First-principles data

A surface Cu atom (bonded to 8 Cu, and to Cl of the adsorbate; 0.1 Å above the adsorbate-free surface's top heavy atom) beside intact adsorbed MoO2Cl2 on clean Cu(100) (areal coverage of 0.99 per square nanometer) was studied in PBEsol ΔSCF on r2SCAN+rVV10 geometries (remark: its lab check passed, but had no case like this; at best metastable, as a reacted form is lower), where its Cu 2p3/2 core-level binding energy (CLBE, Fermi-level reference, aligned to one measured peak) equals 932.50 eV and its copper 2p3/2 core-electron binding energy shift (ΔCEBE) from the same level in the substrate equals -0.31 eV.

Within HSE06 ΔSCF on r2SCAN+rVV10 geometries, a surface Cu atom (bonded to 2 O; 0.7 Å below the adsorbate-free surface's top heavy atom) beside reacted SiHMe3 (split into C3H9Si (on O) and OH (with O from the slab, with no bond to the surface)) on pristine Cu2O (111) facet (areal coverage of 0.81 per square nanometer) (remark: its lab check passed, but had no case like this; another termination may be more stable; the surface is metastable, as it has a lower form; includes a rearrangement of the slab; its calibration, in a metal, may not carry over; other products may be lower; less sure for a transition metal in a compound) is found to have a Cu 2p3/2 core-level binding energy (CLBE, from the surface's pre-adsorption vacuum level, aligned to one measured peak) of 937.83 eV.